When LiLa2VO6 (space group P21/c) is calculated with HSE06, the calculated band-gap energy is 3.27 eV. When CsSn3SiB7N7F11 (space group P1) is calculated with HSEsol, the calculated band-gap energy is 5.22 eV. We ran HSE06 on K3SbS3 (space group P213) and found that its calculated band-gap energy is 3.55 eV. When Ga2Se5 (space group C2) is calculated with HSE06, the calculated band-gap energy is 2.09 eV. We ran r²SCAN+rVV10 on SnGeS2 (space group Pmc21) and found that its calculated band-gap energy is 1.05 eV. We ran HSE06 on ZrTeSe2 (space group P21/m) and found that its calculated band-gap energy is 0.32 eV. When Ta5AlSb2 (space group I4/mcm) is calculated with PBEsol, the calculated band-gap energy is 0.00 eV. When Pd2SiSe4 (space group I41/amd) is calculated with HSE06, the calculated band-gap energy is 0.00 eV. We ran HSE06 on Cs4Hg3Zn3Ge2Se12 (space group C2/c) and found that its calculated band-gap energy is 1.85 eV. When MgZn7Pd2O10 (space group P-4m2) is calculated with DD-r²SCANH with spin-orbit coupling, the calculated band-gap energy is 2.52 eV. We ran r²SCAN+rVV10 on MgCdZn2Te4 (space group I-42m) and found that its calculated band-gap energy is 1.78 eV. When VO2F (space group P21/c) is calculated with DD-RSH-CAM, the calculated band-gap energy is 4.88 eV.